Computed values

compound, space group, system, functional, theoretical minimum direct band gap [eV], expt.
BaAlGaO3Cl2, "P-62c, no. 190", -, PBE0@PBE, 5.548, -
CaCdZn2O4, "Amm2, no. 38", -, vdW-DF-C09, 0.860, -
rock salt magnesium oxide, -, (001) in-plane biaxial strain of +2%, GW (G0W0 from PBE), 6.845, "unstrained MgO (NaCl type, Fm-3m): band gap = 8.0 eV"
ScN (scandium nitride), "P63/mmc, no. 194", pressure: 10 GPa, PBEsol, 0.972, "ScN (rock-salt, Fm-3m) at ambient pressure: smallest direct gap = 2.1 eV"